Compound & Space group & Case & Method & Remark & Classical barrier to nonradiative capture (hole capture at charge 0) [eV] \\
\hline
Ba$_{6}$SnNb$_{4}$O$_{18}$ & R-3m & Nb on the Sn site & r2SCAN with HSE06 band edges & further charges may be stable & 4.98 \\